1. free-standing HfO₂ slab (parent phase: polar orthorhombic Pca21, orientation: (001), cation layers: 6), polar c axis, 1×2 supercell, 2 OH⁻ adsorbed on the positive surface and as many H⁺ on the negative, 2 Al substituting for Hf and 1 O vacancy, all per 52 Å² cell, dopants in the central layers: PBEsol on r²SCAN+rVV10 geometries (remark: not checked against measurements; the doped film is only metastable) energy to dissolve Al from α-alumina, with the displaced host cations forming monoclinic HfO₂ 0.950 eV per Al
2. free-standing ZrO₂ slab (parent phase: polar orthorhombic Pca21, orientation: (100), cation layers: 6), aluminum substituted for zirconium in the outermost cation layer, 2 Al and 1 oxygen vacancy per 51 Å² (1×2) cell, bare surfaces, polar axis along c: PBEsol on r²SCAN+rVV10 geometries (remark: not checked against measurements) energy to dissolve Al from α-alumina, with the displaced host cations forming monoclinic ZrO₂ 0.049 eV per Al, dopant-induced shift in the vacuum-level step ΔE_vac (dopant side minus far side) 0.47 eV